Computed values

tetragonal rutile stannic oxide, Cr_Sn defect, charge -1, spin 3/2, about D2h symmetry, nucleus: Sn with 6 O at 2.03 to 2.09 Å, 3.68 Å from the atom with the most spin, mean of 4 alike | r2SCAN on HSE06 geometries (remark: the isotropic part lacks core polarization) | a_iso(¹¹⁹Sn): -32.5 MHz | anisotropic ¹¹⁹Sn hyperfine coupling constant b (A∥ = a + 2b): -0.93 MHz